crystal, symmetry, case, functional, remark, result
Ga₄Zn₃La₂Mg, C222, "point defect Sn_Ga (site 2 of 3), 1 in 12", DFT (r2SCAN), -, electronic density of states near the Fermi level (within about 0.4 eV) 0.304 states/eV per atom
Mg7In, Fm-3m, -, optB88-vdW, doubtful, electronic density of states near the Fermi level (within about 0.4 eV) 0.389 states/eV per atom
SnVTiTaS₈, P2/m, -, r²SCAN+D3(BJ), -, electronic density of states near the Fermi level (within about 0.4 eV) 0.232 states/eV per atom; degree of spin polarisation around E_F 64.22 %; largest atomic spin magnetic moment 1.655 μB; ΔH_mix relative to TaV₂SnS₈ (P2/m) and TaTi₂SnS₈ (P2/m) -6.560 meV atom⁻¹
Al₁₀CuNiMo₄, Pmmm, "neutral point defect V_Al (next to 6 Al, 2 Cu and 4 Mo), 32-atom cell", hybrid DFT (HSE06), -, electronic density of states near the Fermi level (within about 0.4 eV) 0.223 states/eV per atom; degree of spin polarisation around E_F -31.01 %; total magnetic moment per cell 3.72 μB; largest atomic spin magnetic moment 0.975 μB